DFT results

α-cristobalite SiO2(101) with a single-silanol density of 4.9 nm⁻², band of the O-H stretch of OH bonded to Hf (the 3rd highest in wavenumber of 3 such; one mode per cell) at the reacting site before the step Hf-O-H* + Hf(NMe2)4 → Hf-O-Hf(NMe2)3* + HNMe2 (earlier: HfCl4 binds at O-H and loses Cl as HCl, then H2O replaces the grafted group's Cl with OH, releasing HCl (three times)), cell area 1.6 nm² by DFT (PBEsol) -> bond length averaged over the stretching bonds 0.973 angstrom
β-Si3N4(0001) with 6.0 NH2/nm² and 6.0 NH/nm², band of the Si-N stretch of NH2 bonded to Si (mixed with the motion of the slab's own bonds; the lower in wavenumber of 2 such; one mode per cell) at the reacting site after the step Ru(dmbd)(CO)3 → Ru(dmbd)(CO)2* + CO (dmbd = 2,3-dimethylbutadiene), cell area 1.5 nm² by DFT (PBEsol) (remark: the product may have lower forms) -> bond length averaged over the stretching bonds 1.759 angstrom